Computed values

Formula  Case  Theory  Remark  Core-level Hf 4f7/2 binding-energy shift (relative to the substrate's own line) [eV]
amorphous HfO2 with a surface fluorine density of 6.7 nm⁻²  surface Hf atom (bonded to 4 O and 2 F, and to F of the adsorbate; 3.2 Å below the adsorbate-free surface's top heavy atom) beside intact adsorbed SiF4, adsorbed at an areal density of 0.84/nm²  PBEsol ΔSCF on r²SCAN+rVV10 geometries  its lab check passed, but had no case like this; one small patch, and a learned potential made the glass; the surface is metastable, as it has a lower form; a bond of the surface opens; less sure for a transition metal in a compound  0.94